Calculated properties

N on O's site with added H near the interface of amorphous Al2O3 on β-Ga2O3(-201), 1.1 Å into the β-Ga2O3 from interface 1 by DFT-r2SCAN (remark: one site in one model; shallow levels aren't counted; the passivant doesn't stay bonded at the defect; includes a wider rearrangement of the stack) → ground-state charge q at the p-type limit (E_F = VBM) of β-Ga2O3 2 e, stable charge state q for E_F at conduction-band minimum of β-Ga2O3 0.00 e